Simulation summary

At the r2SCAN+rVV10 level, an unsupported 8-cation-layer Hf₀.₅Zr₀.₅O₂ (100) slab cleaved from the tetragonal P42/nmc phase (indexed with a = 3.6 Å, b = 3.6 Å, c = 5.2 Å, alternating Hf/Zr layers, coverage of 5 H₂O per 37 Å² surface cell on each side) (remark: not checked against measurements; some molecules are loosely bound and turn easily; sensitive to the arrangement of H) shows a percent change in the distance between cation planes 7 and 8 with respect to the bulk (counting from the side with the higher vacuum level) of -17.0 %.